We ran r²SCAN+rVV10 on a-Sn0.49Al0.22W0.19Zn0.1O1.98 (remark: a learned potential made the glass) and found that its mass density (ρ) is 6.021 g/cm^3, its E is 110 GPa, its average cation coordination number is 5.33, its average nearest-neighbor bond length is 1.969 angstrom and its energy of formation ΔE_f is -2.12 eV/atom. When amorphous Si56B32Ti12 oxide is calculated with r²SCAN (remark: a learned potential made the glass), the static relative permittivity is 4.16. When amorphous Zr81Ti19 oxide is calculated with r²SCAN (remark: a learned potential made the glass), the static relative permittivity is 23.7. We ran r²SCAN+rVV10 on amorphous hafnium lanthanum oxynitride (Hf0.68La0.32O1.038N0.535) (remark: a learned potential made the glass) and found that its mass density (ρ) is 8.510 g/cm^3, its E is 118 GPa, its average cation coordination number is 6.05, its average nearest-neighbor bond length is 2.261 angstrom and its energy of formation ΔE_f is -3.01 eV/atom.